First-principles data

Re in P63/mmc, Zr dissolved by optB86b-vdW on r²SCAN geometries (remark: the same calculation in r2SCAN missed its lab check on differences between solutes) => equilibrium activation energy of diffusion by vacancies, from its most stable site 4.45 eV